We ran HSE06 hybrid DFT on Hg2Sb2O7 (C2/c) and found that its calculated smallest direct band-gap energy E$_{g}$,dir is 1.67 eV.